Crystal & Space group & System & Functional & DOS within ~0.4 eV of E$_{F}$ [states/eV per atom] \\
\hline
TiTaCo$_{2}$AlNi$_{3}$ & Pmm2 & - & BEEF-vdW & 0.636 \\
Ge2BiInTe5 & P3m1 & Ga substituting for In, 1 in 4 & rVV10 & 0.330 \\
SrCa$_{3}$Zn$_{2}$ & P4mm & - & DFT (r2SCAN) & 0.773 \\
RhPd$_{8}$ & I4/mmm & neutral Rh-on-Pd antisite defect (next to 10 Pd and 2 Rh), 27-atom cell & hybrid DFT (HSE06) & 1.281 \\
B2 CaPd & - & - & r²SCAN+SOC & 0.350 \\
HfCuSn & P31m & Li on the Cu site, 1 in 9 & SOGGA & 0.456 \\
MoAl$_{5}$ & R$\bar{3}$c & As on the Al site (next to 9 Al and 3 Mo), 1 in 40 & OFR2 & 0.290 \\
Ta$_{3}$WMo$_{8}$ & Immm & - & DFT (r2SCAN) & 0.447 \\